| formula | case | theory | remark | log10 of the binding constant at 25 °C |
|---|---|---|---|---|
| reaction of [Ag(H₂O)₅]⁺ with C₂H₃O₂⁻ in water yielding dissolved [Ag(C₂H₃O₂)(H₂O)₂] plus 3 H₂O | ligand, in any protonation state: acetate | PBE0-D3(BJ)/SMD//B3LYP-D4 with no outer waters | the same calculation in ωB97M-V/SMD missed its lab check; the method's mean absolute error on like measurements is 8.8 log units; a structure keeps a stray imaginary mode | 6.1 |
| solution-phase binding step Cl⁻ + [ZnCl₃(H₂O)]⁻ ⇄ [ZnCl₄]²⁻ + H₂O (solvent: water) | - | PBE0-D3(BJ)/SMD//B3LYP-D4 with no outer waters | the same calculation in ωB97M-V/SMD missed its lab check; the method's mean absolute error on like measurements is 8.8 log units | 5.4 |